First-principles data

[r²SCAN+U] monoclinic TlPuO(AsO4) (C2/c): thallium 6s occupation number per atom = 1.8, normalized first moment of the occupied Tl 6s projected density of states about the VBM = -2.87 eV, thallium 6p occupation number per atom = 0.5, normalized first moment of the occupied Tl 6p projected density of states about the VBM = -3.13 eV, plutonium 6d occupation number per atom = 1.4, normalized first moment of the occupied Pu 6d projected density of states about the VBM = -4.06 eV
[r²SCAN+rVV10] BaYAuSe3 (C2/m): barium 5p occupation number per atom = 6.0, normalized first moment of the occupied Ba 5p projected density of states about the VBM = -12.97 eV, yttrium 4d occupation number per atom = 1.8, gold 5d occupation number per atom = 9.7, normalized first moment of the occupied Au 5d projected density of states about the VBM = -3.70 eV, selenium 4p occupation number per atom = 4.9